DFT results

compound  symmetry  system  method  remark  net spin moment [μ_B/atom]
Ni₈Cu₃ (100)  C2/m  3.8 Å thick  HSE06  -  0.68
Cr₂GaC (11-20)  R-3m  4.3 Å thick  HSE12  -  1.45
CrAs₂ (110)  Cmc2₁  8.8 Å thick  PBEsol  doubtful  0.24
Fe₂Zr₃Si₄  -  film with its surfaces parallel to the (010) planes, film thickness ~8 Å, plane indexed on the ordered lattice, Mn replacing the outermost Fe atoms  PBEsol  -  0.37
Sc2FeSi2  C2/m  (010) surface, 7.9 Å film  r2SCAN  -  0.28
IrRhCoAl3  P4mm  (110) surface, 4.2 Å film  r2SCAN  -  0.23
Zr₃Co₂Au  P4/mmm  -  LDA  -  0.00
L10 FeNi (110)  P4/mmm  10.5 Å thick  PBEsol  -  1.67
CaCrF5  C2/c  -  MN15  -  0.43
In₂Ga₂ZnCuO₈  Pm  -  PBEsol  -  0.07
VMoCu10  C2/m  -  PBEsol  -  0.14
LaSb  -  film with its surfaces parallel to the (110) planes, ≈15 Å thick, La → Gd substitution at the outermost La sites  PBEsol  -  1.48
RbGdO2  R-3m  (11-20) surface, 7.0 Å film  PBEsol  -  1.75
Ir₂CoZn (100)  I-4m2  3.7 Å thick  r2SCAN  -  0.43
Pt₃Ni₇ (110)  Pmm2  8.4 Å thick  HSE06  doubtful: the cells may be in different spin or electronic states, so their differences needn't come from the stated change  0.82
MnAu₈Cu₂  -  film with its surfaces parallel to the (110) planes, film thickness ~8 Å, plane indexed on the ordered lattice, Pd replacing the outermost Au atoms  WC  -  0.41
MnAuCuAl (110)  F-43m  8.6 Å thick  PBEsol  -  1.02
inverse Heusler Mn₂FeGa (110)  F-43m  6.0 Å thick  BEEF-vdW  doubtful  1.31
MgSnFeF₆ (100)  C2  10.5 Å thick  HSE12s  -  0.44
Co₄Pt₅Ni (110)  P4/mmm  7.5 Å thick  r2SCAN  -  1.13
Mo₄AlS₈ (001)  I-4m2  14.5 Å thick  HSE06  -  0.08
TiMn₂Sb  Fm-3m  -  PBEsol+SOC  -  0.23
NiCo₂Ge₂ (11-20)  P-6m2  5.8 Å thick  PBEsol  not the ground state  0.36
IrCo₂Ni (11-20)  P-6m2  3.9 Å thick  PBEsol  -  1.34